Computed values

At the r2SCAN on HSE06 geometries level, Cr on Ga's site in zinc-blende GaP (space group F-43m) (charge 0, spin 3/2, about C3v symmetry, nucleus: P with 4 Ga at 2.35 to 2.36 Å, 5.9 Å from the atom with the most spin, mean of 3 alike) (remark: the isotropic part lacks core polarization) shows an isotropic ³¹P hyperfine coupling a of 8.27 MHz and an axial ³¹P hyperfine coupling b (A∥ = a + 2b) of 0.52 MHz.